DD-r2SCAN gives P incorporated on the O sublattice in monoclinic HfO2 (on the O site with 3 Hf neighbours at a mean 2.08 Å, net spin 1 μB at charge +2 and 0 μB at charge +1, in a metastable form at charge +1) (remark: it has rearranged away from the named sites; one charge is never the lowest (negative U); the host also self-traps holes; such values missed their lab check) a vertical emission energy for radiative capture of a hole by the defect in charge state +1 of 2.12 eV and a vertical photoionization energy for hole emission from charge state +2 of 4.13 eV.